r²SCAN predicts that Ca2Mg2SiGe (#8) has an atomic volume of 22.9 Å^3/atom.
PBEsol gives LuIrAl (#189) an atomic volume of 18.0 Å^3/atom.
PBEsol predicts that Ga2Al2SbAs3 (P3m1) has a VRH shear modulus G of 34.23 GPa, a Hill-averaged Young's modulus of 87.00 GPa, an elastic modulus C11 of 111.8 GPa, an elastic modulus C12 of 44.34 GPa, an elastic modulus C13 of 30.61 GPa and an elastic modulus C33 of 135.2 GPa.
PBEsol gives Pd8Ge (#139) an elastic modulus C33 of 227.2 GPa, an elastic modulus C44 of 70.14 GPa, a Voigt-Reuss-Hill Poisson ratio ν_VRH of 0.400, a vL (polycrystal) of 4.667 km/s, a transverse elastic wave velocity in the polycrystal of 1.909 km/s and a Debye temperature ΘD from the average sound velocity of 264.0 K.
DD-r2SCANH predicts that SnZrO3 (#38) ((010) in-plane biaxial strain of +0.5%) has a computed bandgap energy of 3.38 eV.
MACE-MPA-0 (machine-learned potential) predicts that CsGeO6Br (#149) has a wavenumber of the lowest-lying optical phonon at the Brillouin zone centre (negative if imaginary) of 40.09 cm^-1.
PET-OMat-S (machine-learned potential) gives Mg3InN3 (#194) a VRH shear modulus G of 31.36 GPa, a Hill-averaged Young's modulus of 83.83 GPa, an elastic modulus C11 of 125.0 GPa, an elastic modulus C12 of 70.77 GPa, an elastic modulus C13 of 41.13 GPa and an elastic modulus C33 of 224.4 GPa.
SCAN0 gives NaAgCrO4 (I-4) a computed smallest direct gap of 4.075 eV.